According to r²SCAN+D3(BJ), CuInTe₂ (space group Pm) (remark: doubtful) has an electron band mass of 0.24 m0. In experiments on CuInTe2 (I-42d), the electron mass is 0.155 m_e (density-of-states, n-type, carrier concentration vs temperature).

According to DFT-r2SCAN, Ca₂LaInS₄ (space group Imma) (Imma ordering, 46% unlike pairs) has an E_form of -1.97 eV/atom.

According to B1WC, Rb₂MgGeS₄ (space group I4̄2m) has a volume per atom of 25.0 Å3/atom.

According to DFT-r2SCAN, CrRhPtPd (space group P4mm) (+3% (100) biaxial strain) has a volume per atom of 14.9 Å3/atom.

At the TASK level, SrPbSCl2 (space group P2/m) (on the lattice of SrCaSCl2) shows an electron band mass of 0.59 m0.

According to DFT-HSE06, Ta₃Ni (space group Pm3̄n) (remark: doubtful: the average over energy may be far from the value at the Fermi level itself, and can even change the other way) has a density of states within about 0.2 eV of the Fermi energy of 0.587 states/eV per atom.

According to DFT (LDA), Ba₂CoAuN (space group P4/mmm) (remark: doubtful: it includes the strain energy of another functional's geometry) has an E_form of -0.65 eV/atom.

According to DFT-PBEsol, PdNi6 (space group R-3m) has a density of states within about 0.2 eV of the Fermi energy of 1.673 states/eV per atom, a spin polarization P close to the Fermi level of -77.99 % and a maximum site-projected spin moment of 0.678 μ_B.